Computed values

1. F₆ScY [Fm3̄m, cubic]: DFT (PBEsol) lowest zone-center optical phonon frequency (negative if imaginary) 28.79 1/cm, average high-frequency dielectric constant 2.106, directionally averaged long-wavelength refractive index 1.451, birefringence n_∥ − n_⊥ relative to the optic axis 0.000